Computed values

Task: estimate the RPBE at r2SCAN's lattice result for the boron–vacancy complex (B_Ga–V_Ga) in zincblende GaAs (charge state -3, Cs symmetry).
Answer: mean bond length d_B–As from the defect B to its 4 nearest As atoms (64-atom host supercell, 1×1×1 k-mesh) 2.163 Å